Simulation summary

Crystal  Space group  System  Functional  Remark  Result
HfZrO4  I41/a  +1% biaxial strain in the (001) plane  r2SCAN meta-GGA  -  energy relative to the unstrained structure 3.761 meV per atom; average in-plane stress (tensile positive) 5.817 GPa
tetragonal Y₂SiCrO₈  I4̄  pressurized to 6 GPa  DFT (PBEsol)  -  calculated energy gap 0.9 eV
orthorhombic ScSCl  Pmmn  -  optPBE-vdW  -  bulk modulus B 30 GPa
tetragonal SnAuCo₂  P4/mmm  +2% (100) biaxial strain, out-of-plane dimension fixed  LDA (VWN)  -  calculated energy gap 0.0 eV
tetragonal Bi₂OS₂  P4/nmm  -0.75% (001) biaxial strain  PET-MAD-S 1.6+D3(BJ) (machine-learned potential)  -  energy relative to the unstrained structure 1.381 meV per atom; average in-plane stress (tensile positive) -1.373 GPa
Pt2PdNi3  P3m1  -  HSE12  -  calculated energy gap 0.0 eV
monoclinic Y₂Si₂Se₇  C2/m  -  DFT (PBEsol)  -  bulk modulus B 40 GPa
tetragonal carbon dioxide (CO₂)  P4₂/mnm  pressurized to 1 GPa  HSE06+D3  -  calculated min. direct gap 8.907 eV
monoclinic HgMnF₂  C2/m  +3% (001) biaxial strain  r2SCAN meta-GGA  -  maximum site-projected spin moment 4.616 μ_B
NbSe  P4/nmm  -  r2SCAN meta-GGA  doubtful  average band velocity magnitude at EF 3.809 10⁵ m/s
trigonal Cu₂MgSrAs₂  P3̄m1  -  rMS-RPBEl  -  ΔHf -0.6 eV/atom
tetragonal ZnMgO₂  I4₁/amd  -  DFT (PBEsol)  -  ΔHf -2.1 eV/atom
orthorhombic RhSr₂RaO₅  Immm  -  PET-MAD-S 1.6 (machine-learned potential)  -  bulk modulus B 92 GPa
Pd3Al5  Pmmm  -  MACE-MPA-0 (machine-learned potential)  -  mean atomic volume 15 Å3/atom
tetragonal GaAgLiBO₄  I4̄  -  DFT (PBEsol)  -  ΔHf -1.8 eV/atom
monoclinic Al₆CoWTa  P2  -  DFT (PBEsol)  -  electronic DOS in a window of about ±0.2 eV centered on the Fermi energy 0.496 states/eV per atom
Sr3Mg3SeTeS4  C2  -  DFT (PBEsol)  doubtful  electron band mass 0.44 m_0
orthorhombic Ta₃NbB₄  Pmm2  -  MACE-MPA-0 (machine-learned potential)  -  isotropic shear modulus μ (Hill approximation) 211.1 GPa; aggregate Young's modulus Y (VRH) 525.9 GPa; Poisson's ratio (Hill) 0.246; polycrystalline longitudinal sound velocity 7.118 km/s; isotropic aggregate VS 4.133 km/s; Debye temperature (elastic) 606.6 K
Zr2TiS4Se2  P3m1  -  HSE06+D3  -  unit-cell parameter a 3.618 Å; cell parameter along the c axis 18.14 Å; ρ 4.170 g/cm³; average distance from each atom to its closest neighbor 2.539 Å; minimum first-shell distance around Se 2.664 Å; distance from Se to its farthest first-shell neighbor 2.664 Å
monoclinic ZnSr₂Ba₃O₆  C2  -  rigid-ion Morse (force field)  -  frequency of the lowest Γ-point optical mode (negative values denote imaginary frequencies) 50.12 cm-1
OsSe2Br12  C2/m  -  r2SCAN meta-GGA  -  magnetization M 0.1 μ_B/atom
hexagonal MnZr₃Sc₃Sb₂  P6̄2m  pressurized to 1 GPa  DFT (PBEsol)  -  electronic DOS in a window of about ±0.2 eV centered on the Fermi energy 1.227 states/eV per atom; spin polarization near EF 7.70 %; maximum site-projected spin moment 0.637 μ_B
hexagonal GaAlZr₆P  P6̄  -  DFT (PBEsol)  -  electronic DOS in a window of about ±0.2 eV centered on the Fermi energy 0.996 states/eV per atom
monoclinic Cd₄S₂SeTe  C2  -  Stillinger-Weber (force field)  -  isotropic shear modulus μ (Hill approximation) 31.11 GPa; aggregate Young's modulus Y (VRH) 78.15 GPa; highest phonon frequency at q = 0 for the cell used in the calculation 364.4 cm-1; relative energy E_rel (reference: P4̄m2 ordering) 0.924 meV per atom; Poisson's ratio (Hill) 0.256; polycrystalline longitudinal sound velocity 4.190 km/s